r²SCAN run on P in fcc Ir (at the Σ3 (111)[11̄0] coherent twin STGB), substituted for Ir, areal solute concentration 5.21 atoms/nm² finished: minimum P-Ir distance = 2.40 Å, phosphorus solute charge by Bader partitioning = 0.14 e, change in grain boundary normal expansion with respect to the clean boundary = -0.03 Å
r2SCAN+rVV10 run on initially unpassivated, dimerized germanium (100) in the buckled p(2×2) structure, after adsorbing 7.8 bromine atoms per nm², 1.28 nm² surface cell (remark: a rebuilt layer, which a real surface needn't reach) finished: avg. Bader partial charge, added Br on 1 Ge = -0.43 e, ⟨d(Br–Ge)⟩ for added Br bonded to 1 Ge = 2.318 Å